First-principles data

## tetragonal ZnNi2Sc3 (P4/mmm)
PBEsol results
DOS near EF (about ±0.2 eV): 0.657 states/eV per atom